DFT results

| Compound | Symmetry | Theory | Energy spacing of the two uppermost valence bands [eV] |
|---|---|---|---|
| Cs2GaP3O10 | P21/c | r²SCAN | 0.00 |
| C24H30Cd2N2O10 | P-1 | r2SCAN+rVV10 | 0.12 |
| Ca2Bi2O2S3 | C2/m | r²SCAN | 1.07 |
| Na4Nd3TmS8 | R-3m | r²SCAN | 0.00 |
| PrAcS3 | Pnma | r2SCAN+rVV10 | 0.00 |
| Hg(SeH)Br | Cm | r2SCAN+rVV10 | 0.31 |
| SrAg6O4 | Pnna | r²SCAN | 0.00 |
| KBaAsO4 | Pnma | r²SCAN | 0.00 |
| CuS3Br | Pmna | r²SCAN | 0.00 |
| Li2Mg3Si2 | R3m | r²SCAN | 0.00 |
| SrCa2BiP | P4/mmm | r2SCAN+rVV10 | 0.00 |
| C15H12F2N4O | P-1 | r2SCAN+rVV10 | 0.06 |
| C14H10BrNO2 | Cc | r2SCAN+rVV10 | 0.00 |
| C15H17NO4 | P-1 | r2SCAN+rVV10 | 0.32 |
| Li5ThP3 | Cmcm | r²SCAN | 0.18 |
| LiTi2(PO4)3 | R-3c | r²SCAN | 0.02 |
| Cd4SeF6 | R-3m | r²SCAN | 0.00 |
| LiAcCl4 | I41/a | r2SCAN+rVV10 | 0.00 |
| trigonal ZrMo2O8 | P-31c | r2SCAN+rVV10 | 0.00 |
| C13H13N3O4 | Pc | r2SCAN+rVV10 | 0.00 |
| C6H20N4Si | P-1 | r2SCAN+rVV10 | 0.15 |
| KTlHgSnTe4 | I222 | r2SCAN+rVV10 | 0.07 |
| NaAlAs2O7 | P21/c | r²SCAN | 0.00 |
| KAs4O6(N3) | P6/mmm | r²SCAN | 0.41 |
| C14H14O3P2S | P-1 | r2SCAN+rVV10 | 0.00 |
| AcTiTaO6 | C2 | r²SCAN | 0.01 |
| Rb3AuH4 | Pmmn | r²SCAN | 0.08 |
| Rb2B12H12 | Fm-3 | r²SCAN | 0.00 |
| Ac3Ta2O2N5 | I4/mmm | r²SCAN | 0.00 |
| Si3CCl8 | P-1 | r2SCAN+rVV10 | 0.00 |
| PSe | C2/m | r2SCAN+rVV10 | 1.29 |
| Cs6AgBr5 | C2/m | r2SCAN+rVV10 | 2.16 |